First-principles data

PET-OMat-S (machine-learned potential) run on fluorite-type SnO2 [Fm-3m, #225], lattice parameters set to ZrO2 values finished: shear modulus (Hill average) = 51.63 GPa, Young's modulus (Hill average) = 143.0 GPa, elastic constant C11 = 474.4 GPa, elastic constant C12 = 73.33 GPa, elastic constant C44 = 10.43 GPa [lab value: unstrained SnO2 (P42/mnm): shear modulus = 101.7 GPa, Young's modulus = 263 GPa (298 K)]
r2SCAN run on ScAlN2 [P3m1, #156] (remark: doubtful) finished: mean electron mass = 1.22 electron masses
PBEsol run on Hg2STe [R3m, #160] finished: density = 7.776 g/cm³, mean distance to the nearest neighbour = 2.615 Å, lattice constant a = 4.384 Å, lattice constant c = 21.59 Å, mean distance from the Hg site to its 4 nearest neighbours = 2.695 Å
PET-OMat-S (machine-learned potential) run on Ge3Si3N8 [C2, #5] (remark: without LO-TO splitting) finished: top optical phonon = 894 cm⁻¹
r2SCAN run on K4CrPtF12 [R-3m, #166], biaxial ε_∥ = +0.5%, (0001) plane finished: largest spin moment on one atom = 1.650 μB, energy relative to the unstrained cell = 0.097 meV/atom, mean in-plane stress, positive in tension = 0.178 GPa
HSE06@PBE run on SnGeO2 [Cmc21, #36] finished: calculated smallest direct gap = 2.930 eV
r2SCAN run on MgSiP2 [R-3m, #166] finished: density of states within about 0.2 eV of the Fermi level = 0.326 states/eV per atom, mean Fermi velocity = 5.665 10⁵ m/s
PBEsol run on InAl3O6 [R3, #146], biaxial ε_∥ = +2%, (0001) plane finished: energy relative to the unstrained cell = 10.91 meV/atom, mean in-plane stress, positive in tension = 9.319 GPa